crystal, symmetry, functional, mdh* [m_0], effective density of states for holes at T = 300 K [per cm³], energy spacing of the two uppermost valence bands [eV]
orthorhombic SmTeI, "Pmmn, no. 59", r2SCAN+rVV10, 1.2, 3.4e+19, 0.04